r2SCAN predicts that AgBeAlTe3 (silver beryllium aluminum telluride) (P2_1, No. 4) has an electronic part of the relative permittivity at the r²SCAN level of 7.47. r2SCAN predicts that Ba8Ga4HfTiTe2O24 (R-3m, No. 166) has an electronic part of the relative permittivity at the r²SCAN level of 4.03.